Simulation summary

## bare Ru(0001), reaction C4H10O3P* + H2 → BuPO3H2 + H* at a full inhibitor layer of butylphosphonic acid (bound by BuPO3H2 → PC4H10O3* + ½ H2; 5.7 per nm²), 1.57 nm² cell
RPBE//r2SCAN+rVV10 results
remark: r2SCAN+rVV10 missed its lab check on layers' densities and losses; other bonds change too
reaction energy to the fully separated products, referenced to the separated reactants: -2.31 eV
gaseous product desorption energy: -3.17 eV